First-principles data

We ran r²SCAN on an interstitial O2 molecule in amorphous In-Ga-Zn oxide (In:Ga:Zn = 3:1:1) (at a site beside a void where it rests at charge 0 as a triplet O2 molecule, with O bonded to no metal, and O bonded to no metal) (remark: a learned potential made the glass; not checked against measurements, and a related check on crystals missed; one site in one model; includes a lasting rearrangement of the glass) and found that its transition level below conduction band (0/-2) is 0.34 eV and its transition level below conduction band (-1/-2) is 0.39 eV.
When the F interstitial in trigonal Te in P3₁21 is calculated with HSE (remark: an unsure finite-size correction; a lower state may be missing; spin-orbit coupling matters here, and is left out; this method missed its lab check), the transition level below conduction band (+1/-1) is 0.23 eV.